Relaxed structures from a DFT study of the reaction O-H* + O-AlCl2* → (O)2AlCl* + HCl (later ligand exchange; following O-H* + AlCl3 → O-AlCl2* + HCl; the grafted Al is bonded to one O and one OH of the surface) on hydroxylated hexagonal La2O3(0001), with 10.0 OH per nm²

They can include metastable forms and reference structures, such as a clean host or a free molecule. Learned potentials proposed many of the starting structures, and made any amorphous part.

A slab (AlCl2H11La36O60), relaxed in r2SCAN+rVV10 with the first 45 atoms held:
110
Lattice="11.7859 0 0 -5.893 10.2069 0 0 0 27.5" pbc="T T F"
O 1.963 1.134 6
O 5.891 1.134 6
O 9.82 1.134 6
O -0.001 4.536 6
O 3.927 4.536 6
O 7.856 4.536 6
O -1.966 7.938 6
O 1.963 7.938 6
O 5.891 7.938 6
La -0.001 2.267 6.603
La 3.928 2.267 6.603
La 7.856 2.267 6.603
La -1.965 5.67 6.603
La 1.963 5.67 6.603
La 5.892 5.67 6.603
La -3.93 9.072 6.603
La -0.001 9.072 6.603
La 3.928 9.072 6.603
O 3.926 0 8.106
O 7.855 0 8.106
O 11.784 0 8.106
O 1.962 3.402 8.106
O 5.891 3.402 8.106
O 9.82 3.402 8.106
O -0.002 6.805 8.106
O 3.926 6.805 8.106
O 7.855 6.805 8.106
La 1.96 1.131 9.585
La 5.888 1.131 9.585
La 9.817 1.131 9.585
La -0.005 4.533 9.585
La 3.924 4.533 9.585
La 7.853 4.533 9.585
La -1.969 7.936 9.585
La 1.96 7.936 9.585
La 5.888 7.936 9.585
O -0.004 2.265 10.241
O 3.924 2.265 10.241
O 7.853 2.265 10.241
O -1.968 5.668 10.241
O 1.96 5.668 10.241
O 5.889 5.668 10.241
O -3.933 9.07 10.241
O -0.004 9.07 10.241
O 3.924 9.07 10.241
O 5.903 1.045 12.032
O 1.88 1.178 12.041
O 9.889 1.155 12.044
O 5.892 7.929 11.968
O 3.997 4.585 12.071
O 7.816 4.579 12.106
O -1.957 7.906 12.12
O 1.903 7.88 12.116
O -0.012 4.557 12.276
La -0.015 9.061 12.65
La 3.913 2.233 12.675
La 7.885 2.225 12.673
La 2.053 5.631 12.747
La 5.894 5.774 12.734
La -0.004 2.241 12.818
La -2.048 5.653 12.77
La -3.998 9.115 12.752
La 3.951 9.07 12.752
O 5.928 2.844 14.145
O 5.721 9.835 14.249
O 2.591 3.279 14.337
O 4.017 7.135 14.318
O 8.122 0.143 14.436
O 3.669 0.299 14.374
O 9.296 3.167 14.35
O -4.039 7.343 14.353
H 5.911 3.694 14.657
O -0.051 8.653 14.996
O 1.643 5.871 15.11
O 5.96 5.219 15.239
O -1.763 5.795 15.158
O 0.119 2.314 15.348
La 5.877 0.809 15.611
La 9.859 1.284 15.737
La 5.882 7.834 15.742
La 3.727 4.751 15.799
La 2.214 1.441 15.913
La 8.102 4.56 15.91
La 1.969 7.983 15.931
La -2.105 8.001 15.96
La 0 4.596 16.137
O 4.421 2.546 16.647
O 7.606 2.191 16.723
O -4.353 9.464 16.809
O 3.974 9.404 16.94
O 7.903 6.61 17.258
O 3.851 6.678 17.317
O -0.024 6.878 17.253
O -1.512 9.958 17.312
O -1.82 3.52 17.372
O 1.931 3.651 17.363
H 4.515 2.385 17.597
H 7.421 2.199 17.672
H 4.055 8.845 17.72
H -4.023 9.332 17.704
O 1.122 9.646 17.794
H 1.921 10.053 18.14
H 7.931 6.673 18.218
H -0.073 7.01 18.208
H 9.774 3.364 18.3
H 2.176 3.613 18.291
H 3.805 6.52 18.265
Al -0.444 9.863 18.642
Cl 5.688 1.603 19.618
Cl -0.867 8.342 20.095

A slab (AlClH10La36O60), relaxed in r2SCAN+rVV10 with the first 45 atoms held:
108
Lattice="11.7859 0 0 -5.893 10.2069 0 0 0 27.5" pbc="T T F"
O 1.963 1.134 6
O 5.891 1.134 6
O 9.82 1.134 6
O -0.001 4.536 6
O 3.927 4.536 6
O 7.856 4.536 6
O -1.966 7.938 6
O 1.963 7.938 6
O 5.891 7.938 6
La -0.001 2.267 6.603
La 3.928 2.267 6.603
La 7.856 2.267 6.603
La -1.965 5.67 6.603
La 1.963 5.67 6.603
La 5.892 5.67 6.603
La -3.93 9.072 6.603
La -0.001 9.072 6.603
La 3.928 9.072 6.603
O 3.926 0 8.106
O 7.855 0 8.106
O 11.784 0 8.106
O 1.962 3.402 8.106
O 5.891 3.402 8.106
O 9.82 3.402 8.106
O -0.002 6.805 8.106
O 3.926 6.805 8.106
O 7.855 6.805 8.106
La 1.96 1.131 9.585
La 5.888 1.131 9.585
La 9.817 1.131 9.585
La -0.005 4.533 9.585
La 3.924 4.533 9.585
La 7.853 4.533 9.585
La -1.969 7.936 9.585
La 1.96 7.936 9.585
La 5.888 7.936 9.585
O -0.004 2.265 10.241
O 3.924 2.265 10.241
O 7.853 2.265 10.241
O -1.968 5.668 10.241
O 1.96 5.668 10.241
O 5.889 5.668 10.241
O -3.933 9.07 10.241
O -0.004 9.07 10.241
O 3.924 9.07 10.241
O 5.888 7.924 11.94
O 5.888 1.051 12.015
O 1.902 1.176 12.032
O 9.876 1.177 12.034
O 3.986 4.564 12.091
O 7.789 4.564 12.089
O -1.936 7.891 12.132
O 1.931 7.893 12.134
O -0.005 4.573 12.345
La 3.922 2.225 12.685
La 7.853 2.224 12.685
La -3.999 9.097 12.727
La -0.004 9.067 12.663
La 3.995 9.098 12.729
La -0.004 2.229 12.779
La -2.082 5.645 12.771
La 2.071 5.645 12.771
La 5.889 5.785 12.754
O 5.885 2.763 14.22
O 5.902 9.857 14.19
O 2.533 3.241 14.35
O -4.072 7.19 14.266
O 4.066 7.205 14.27
O 3.612 0.156 14.398
O 8.162 0.165 14.4
O 9.233 3.246 14.354
H 5.887 3.633 14.695
O -0.003 8.581 14.979
O -1.72 5.847 15.181
O 1.717 5.844 15.182
O -0.013 2.32 15.279
O 5.884 5.172 15.276
La 5.886 0.729 15.788
La 2.042 1.351 15.775
La 9.715 1.363 15.79
La 5.892 7.807 15.771
La -2.156 8.064 15.809
La 2.154 8.065 15.808
La 3.698 4.631 15.912
La 8.075 4.642 15.908
La -0.004 4.546 15.982
O 4.227 2.33 16.752
O 7.531 2.346 16.754
O -4.264 9.418 16.811
O 4.262 9.421 16.801
O 3.896 6.648 17.24
O 7.885 6.648 17.242
O -1.805 3.598 17.363
O 1.787 3.601 17.367
O -1.371 9.65 17.412
O 1.367 9.658 17.406
O 0.006 7.172 17.634
H 4.175 2.035 17.669
H 7.582 2.064 17.675
H -3.831 9.327 17.669
H 3.847 9.318 17.666
H -3.877 6.831 18.185
H 3.866 6.815 18.186
Al 0.002 8.924 18.195
H -1.968 3.484 18.302
H 1.959 3.475 18.303
H 0.011 6.622 18.424
Cl 0.004 8.813 20.344

A slab (AlClH10La36O60), relaxed in r2SCAN+rVV10 with the first 45 atoms held:
108
Lattice="11.7859 0 0 -5.893 10.2069 0 0 0 27.5" pbc="T T F"
O 1.963 1.134 6
O 5.891 1.134 6
O 9.82 1.134 6
O -0.001 4.536 6
O 3.927 4.536 6
O 7.856 4.536 6
O -1.966 7.938 6
O 1.963 7.938 6
O 5.891 7.938 6
La -0.001 2.267 6.603
La 3.928 2.267 6.603
La 7.856 2.267 6.603
La -1.965 5.67 6.603
La 1.963 5.67 6.603
La 5.892 5.67 6.603
La -3.93 9.072 6.603
La -0.001 9.072 6.603
La 3.928 9.072 6.603
O 3.926 0 8.106
O 7.855 0 8.106
O 11.784 0 8.106
O 1.962 3.402 8.106
O 5.891 3.402 8.106
O 9.82 3.402 8.106
O -0.002 6.805 8.106
O 3.926 6.805 8.106
O 7.855 6.805 8.106
La 1.96 1.131 9.585
La 5.888 1.131 9.585
La 9.817 1.131 9.585
La -0.005 4.533 9.585
La 3.924 4.533 9.585
La 7.853 4.533 9.585
La -1.969 7.936 9.585
La 1.96 7.936 9.585
La 5.888 7.936 9.585
O -0.004 2.265 10.241
O 3.924 2.265 10.241
O 7.853 2.265 10.241
O -1.968 5.668 10.241
O 1.96 5.668 10.241
O 5.889 5.668 10.241
O -3.933 9.07 10.241
O -0.004 9.07 10.241
O 3.924 9.07 10.241
O 5.893 1.032 11.998
O 1.896 1.189 12.042
O 9.881 1.184 12.037
O 5.89 7.956 11.959
O 3.994 4.576 12.092
O 7.778 4.559 12.1
O -0.006 4.566 12.212
O -1.943 7.878 12.163
O 1.935 7.871 12.163
La 3.937 2.211 12.681
La 7.842 2.201 12.679
La -3.991 9.119 12.739
La -0.004 9.057 12.66
La 3.984 9.117 12.736
La -0.005 2.259 12.797
La -2.062 5.606 12.757
La 2.044 5.599 12.765
La 5.892 5.804 12.751
O 5.894 10.014 14.232
O 5.889 2.683 14.271
O 2.612 3.236 14.326
O 9.163 3.181 14.337
O -4.12 7.229 14.277
O 4.075 7.254 14.332
O 8.227 0.103 14.429
O 3.637 0.186 14.397
H 5.87 3.583 14.687
O 0.03 8.664 14.982
O -1.756 5.764 15.14
O 5.876 5.135 15.235
O 1.715 5.819 15.179
O 0.004 2.535 15.325
La 1.971 1.408 15.743
La 9.831 1.378 15.731
La 5.811 0.709 15.832
La 5.92 7.809 15.801
La -2.13 7.998 15.792
La 2.163 8.019 15.761
La 3.697 4.608 15.899
La 8.053 4.564 15.877
La -0.03 4.836 16.408
O 7.555 2.187 16.778
O 4.214 2.305 16.782
O -4.254 9.439 16.809
O 4.174 9.427 16.849
O 7.845 6.608 17.196
O 3.913 6.651 17.257
O -1.921 3.56 17.417
O 1.855 3.593 17.419
O -0.194 7.028 17.381
O -1.389 9.572 17.437
H -3.703 9.393 17.603
H 4.103 2.037 17.701
H 7.705 2.227 17.727
H 4.13 9.056 17.735
O 1.296 9.408 17.723
H -3.839 6.788 18.135
H 3.808 6.661 18.213
Al -0.225 8.541 18.233
H 2.1 3.458 18.338
H 9.747 3.516 18.369
H 1.853 9.819 18.385
Cl -0.233 8.497 20.381

A slab (AlClH10La36O60), relaxed in r2SCAN+rVV10 with the first 45 atoms held:
108
Lattice="11.7859 0 0 -5.893 10.2069 0 0 0 27.5" pbc="T T F"
O 1.963 1.134 6
O 5.891 1.134 6
O 9.82 1.134 6
O -0.001 4.536 6
O 3.927 4.536 6
O 7.856 4.536 6
O -1.966 7.938 6
O 1.963 7.938 6
O 5.891 7.938 6
La -0.001 2.267 6.603
La 3.928 2.267 6.603
La 7.856 2.267 6.603
La -1.965 5.67 6.603
La 1.963 5.67 6.603
La 5.892 5.67 6.603
La -3.93 9.072 6.603
La -0.001 9.072 6.603
La 3.928 9.072 6.603
O 3.926 0 8.106
O 7.855 0 8.106
O 11.784 0 8.106
O 1.962 3.402 8.106
O 5.891 3.402 8.106
O 9.82 3.402 8.106
O -0.002 6.805 8.106
O 3.926 6.805 8.106
O 7.855 6.805 8.106
La 1.96 1.131 9.585
La 5.888 1.131 9.585
La 9.817 1.131 9.585
La -0.005 4.533 9.585
La 3.924 4.533 9.585
La 7.853 4.533 9.585
La -1.969 7.936 9.585
La 1.96 7.936 9.585
La 5.888 7.936 9.585
O -0.004 2.265 10.241
O 3.924 2.265 10.241
O 7.853 2.265 10.241
O -1.968 5.668 10.241
O 1.96 5.668 10.241
O 5.889 5.668 10.241
O -3.933 9.07 10.241
O -0.004 9.07 10.241
O 3.924 9.07 10.241
O 1.91 1.141 12.016
O 9.887 1.216 12.044
O 7.777 4.592 12.042
O 5.845 7.926 11.972
O 5.898 1.042 12.052
O 3.954 4.572 12.107
O -1.9 7.848 12.099
O 1.949 7.9 12.156
O 0.011 4.579 12.3
La 3.898 2.199 12.684
La 7.858 2.267 12.695
La 5.903 5.765 12.733
La -3.933 9.04 12.721
La -0.025 9.058 12.674
La 3.975 9.157 12.731
La 0.031 2.246 12.761
La -2.08 5.628 12.792
La 2.051 5.635 12.784
O 5.803 2.855 14.196
O 7.667 7.071 14.236
O -5.642 9.88 14.204
O -2.188 10.204 14.339
O 8.152 0.422 14.414
O 2.522 3.096 14.382
O 9.035 3.407 14.421
O 3.99 7.579 14.474
H 5.865 3.747 14.656
O 0.162 8.694 15.049
O -0.211 2.444 15.189
O 1.861 5.701 15.215
O -1.656 5.969 15.163
O 5.76 5.199 15.251
La 5.966 0.873 15.62
La 1.734 1.143 15.665
La 5.895 7.855 15.722
La 9.594 1.509 15.939
La 8.03 4.87 15.895
La 3.704 4.269 16.04
La 2.122 7.875 15.984
La -1.894 8.117 16.018
La -0.004 4.604 16.124
O 7.303 2.611 16.745
O 4.12 1.945 16.823
O 5.405 10.084 16.91
O 3.999 6.686 17.229
O -3.937 6.921 17.221
O 0.085 6.878 17.318
O -3.291 9.823 17.254
O 2.052 10.011 17.332
O 1.71 3.393 17.368
O -1.935 3.686 17.388
H 7.274 2.472 17.697
O -0.712 9.777 17.783
H 5.62 10.054 17.849
Al 3.789 0.662 17.981
H -3.926 7.484 18.003
H 0.223 9.78 18.036
H 1.959 3.076 18.244
H 4.101 6.694 18.186
H 2.35 10.079 18.244
H -2.054 3.697 18.342
H 0.053 7.064 18.261
Cl 3.389 1.425 19.951

A slab (AlClH10La36O60), relaxed in r2SCAN+rVV10 with the first 45 atoms held:
108
Lattice="11.7859 0 0 -5.893 10.2069 0 0 0 27.5" pbc="T T F"
O 1.963 1.134 6
O 5.892 1.134 6
O 9.82 1.134 6
O -0.001 4.536 6
O 3.927 4.536 6
O 7.856 4.536 6
O -1.966 7.938 6
O 1.963 7.938 6
O 5.892 7.938 6
La -0.001 2.267 6.603
La 3.928 2.267 6.603
La 7.856 2.267 6.603
La -1.965 5.67 6.603
La 1.963 5.67 6.603
La 5.892 5.67 6.603
La -3.93 9.072 6.603
La -0.001 9.072 6.603
La 3.928 9.072 6.603
O 3.926 0 8.106
O 7.855 0 8.106
O 11.784 0 8.106
O 1.962 3.402 8.106
O 5.891 3.402 8.106
O 9.82 3.402 8.106
O -0.002 6.805 8.106
O 3.926 6.805 8.106
O 7.855 6.805 8.106
La 1.96 1.131 9.585
La 5.888 1.131 9.585
La 9.817 1.131 9.585
La -0.005 4.533 9.585
La 3.924 4.533 9.585
La 7.853 4.533 9.585
La -1.969 7.936 9.585
La 1.96 7.936 9.585
La 5.888 7.936 9.585
O -0.004 2.265 10.241
O 3.924 2.265 10.241
O 7.853 2.265 10.241
O -1.968 5.668 10.241
O 1.96 5.668 10.241
O 5.889 5.668 10.241
O -3.933 9.07 10.241
O -0.004 9.07 10.241
O 3.924 9.07 10.241
O 5.888 7.932 11.941
O 5.888 1.045 12.011
O 1.902 1.18 12.034
O 9.875 1.18 12.033
O 3.99 4.564 12.09
O 7.788 4.565 12.09
O -1.94 7.888 12.138
O 1.931 7.888 12.137
O -0.004 4.574 12.32
La 3.928 2.221 12.684
La 7.848 2.221 12.684
La -4.001 9.102 12.727
La -0.004 9.062 12.666
La 3.991 9.102 12.727
La -0.004 2.233 12.777
La -2.079 5.637 12.77
La 2.071 5.637 12.769
La 5.888 5.792 12.756
O 5.889 2.738 14.233
O 5.887 9.898 14.198
O -4.087 7.209 14.271
O 4.076 7.208 14.27
O 3.61 0.146 14.398
O 8.165 0.147 14.395
O 2.561 3.235 14.352
O 9.217 3.236 14.351
H 5.889 3.615 14.694
O -0.004 8.562 14.979
O -1.732 5.833 15.184
O 1.724 5.83 15.182
O -0.005 2.37 15.278
O 5.888 5.159 15.267
La 5.888 0.708 15.803
La 2.034 1.359 15.767
La 9.741 1.358 15.766
La 5.887 7.807 15.784
La -2.172 8.06 15.795
La 2.161 8.056 15.798
La 3.707 4.618 15.916
La 8.071 4.619 15.915
La -0.005 4.58 16.039
O 4.229 2.309 16.76
O 7.544 2.313 16.759
O -4.265 9.424 16.81
O 4.256 9.423 16.811
O 3.91 6.642 17.235
O 7.869 6.643 17.234
O -1.812 3.585 17.374
O 1.802 3.59 17.376
O -1.369 9.607 17.418
O 1.368 9.619 17.415
O 0.017 7.118 17.642
H 4.169 2.025 17.68
H 7.607 2.024 17.677
H -3.822 9.333 17.663
H 3.803 9.34 17.659
H -3.88 6.83 18.176
H 3.879 6.83 18.176
Al 0.003 8.876 18.195
H 1.985 3.452 18.309
H 9.785 3.453 18.306
H 0.036 6.592 18.45
Cl 0.011 8.747 20.343

A slab (AlClH10La36O60), relaxed in r2SCAN+rVV10 with the first 45 atoms held:
108
Lattice="11.7859 0 0 -5.893 10.2069 0 0 0 27.5" pbc="T T F"
O 1.963 1.134 6
O 5.891 1.134 6
O 9.82 1.134 6
O -0.001 4.536 6
O 3.927 4.536 6
O 7.856 4.536 6
O -1.966 7.938 6
O 1.963 7.938 6
O 5.891 7.938 6
La -0.001 2.267 6.603
La 3.928 2.267 6.603
La 7.856 2.267 6.603
La -1.965 5.67 6.603
La 1.963 5.67 6.603
La 5.892 5.67 6.603
La -3.93 9.072 6.603
La -0.001 9.072 6.603
La 3.928 9.072 6.603
O 3.926 0 8.106
O 7.855 0 8.106
O 11.784 0 8.106
O 1.962 3.402 8.106
O 5.891 3.402 8.106
O 9.82 3.402 8.106
O -0.002 6.805 8.106
O 3.926 6.805 8.106
O 7.855 6.805 8.106
La 1.96 1.131 9.585
La 5.888 1.131 9.585
La 9.817 1.131 9.585
La -0.005 4.533 9.585
La 3.924 4.533 9.585
La 7.853 4.533 9.585
La -1.969 7.936 9.585
La 1.96 7.936 9.585
La 5.888 7.936 9.585
O -0.004 2.265 10.241
O 3.924 2.265 10.241
O 7.853 2.265 10.241
O -1.968 5.668 10.241
O 1.96 5.668 10.241
O 5.889 5.668 10.241
O -3.933 9.07 10.241
O -0.004 9.07 10.241
O 3.924 9.07 10.241
O 5.89 7.926 11.941
O 5.889 1.049 12.013
O 1.9 1.178 12.035
O 9.875 1.177 12.031
O 3.988 4.565 12.087
O 7.791 4.565 12.09
O -1.941 7.893 12.135
O 1.927 7.888 12.132
O -0.004 4.573 12.335
La 3.925 2.224 12.685
La 7.854 2.224 12.682
La -4.003 9.101 12.729
La -0.004 9.065 12.665
La 3.989 9.097 12.727
La -0.006 2.232 12.779
La -2.079 5.643 12.771
La 2.073 5.643 12.773
La 5.887 5.786 12.754
O 5.894 2.757 14.221
O 5.867 9.866 14.195
O 9.239 3.236 14.346
O -4.074 7.209 14.27
O 4.064 7.188 14.264
O 8.168 0.147 14.397
O 3.615 0.165 14.399
O 2.555 3.247 14.354
H 5.891 3.627 14.694
O -0.008 8.573 14.978
O -1.726 5.835 15.184
O 1.714 5.844 15.189
O 0.009 2.338 15.279
O 5.895 5.17 15.272
La 5.889 0.724 15.791
La 9.744 1.35 15.766
La 2.063 1.368 15.79
La 5.887 7.808 15.773
La -2.166 8.06 15.803
La 2.15 8.066 15.808
La 3.707 4.641 15.91
La 8.077 4.622 15.912
La -0.002 4.557 16.01
O 4.251 2.343 16.756
O 7.549 2.323 16.751
O -4.273 9.423 16.8
O 4.252 9.419 16.814
O 3.901 6.649 17.242
O 7.873 6.643 17.235
O -1.8 3.587 17.37
O 1.802 3.588 17.37
O 1.352 9.639 17.414
O -1.385 9.653 17.407
O -0.028 7.159 17.637
H 7.608 2.023 17.666
H 4.204 2.059 17.677
H -3.845 9.325 17.659
H 3.823 9.329 17.673
H -3.883 6.816 18.18
H 3.884 6.845 18.182
Al -0.021 8.913 18.195
H -1.983 3.455 18.304
H 1.995 3.47 18.303
H -0.042 6.618 18.434
Cl -0.027 8.795 20.343
